According to r²SCAN+rVV10, a surface Si atom (bonded to 3 N, and to Cl of the adsorbate; 0.3 Å below the adsorbate-free surface's top heavy atom) beside reacted SiHCl3 (split into Cl2HSi (on N and Si) and Cl (on Si)) on bare β-Si3N4(0001) (coverage 0.67 per nm²) (remark: the surface is metastable, as it has a lower form; other products may be lower) has a shortest Si–N bond of 1.61 Å, a longest Si-N bond distance of 1.77 Å and a Si–Cl bond length to the adsorbate of 2.32 Å.